Simulation summary

Task: estimate the derived from displacements and Berry phases for the dielectric response (r2SCAN+U) result for GdTiMoO6 [P212121].
Answer: average frequency of the IR-active modes 175 cm⁻¹